DFT results

Ag2MnSbSe4 (Pmn2_1) by r²SCAN+rVV10 (remark: metallic, and in good metals electrons carry most of the heat) → ratio of bulk to shear moduli (K/G) 7.13, longitudinal speed of sound 3.10 km/s, transverse speed of sound 1.07 km/s, Debye velocity 1.21 km/s, TD 120 K, theoretical minimum κL 0.32 W/(m K)
SrNiRh2Ga4 (R-3m) by DFT (r2SCAN) → ρ × λ (worst axis) 63.2 ×10⁻¹⁶ Ω m²
Mn2CrTi3(PO4)6 (R3) by r²SCAN+U → volume 12.3 A^3/atom
Y3Ni2Pd (P4/mmm) by DFT (r2SCAN) → number of electrons in occupied 4d states per Y atom 2.2, EF-referenced center of mass of the occupied Y 4d partial DOS -2.24 eV, number of electrons in occupied 3d states per Ni atom 8.9, EF-referenced center of mass of the occupied Ni 3d partial DOS -1.78 eV, number of electrons in occupied 4d states per Pd atom 9.3, EF-referenced center of mass of the occupied Pd 4d partial DOS -3.49 eV
Ag6Zn7 (R-3m) by DFT (r2SCAN) → Bader partial charge averaged over Ag sites -0.13 e, Bader partial charge averaged over Zn sites 0.11 e
CaLaMg10 (Pmmm) by DFT (r2SCAN) → reflectance dip wavelength 560 nm, reflectance at the local minimum of the reflection spectrum 68 %
V4SiSe4 (Pbam) by r²SCAN+rVV10 → volume 19.7 A^3/atom
W2FePt (I4/mmm) by DFT (r2SCAN) → ⟨V_Bader⟩(W) 14.5 Å³, ⟨V_Bader⟩(Fe) 10.8 Å³, ⟨V_Bader⟩(Pt) 18.4 Å³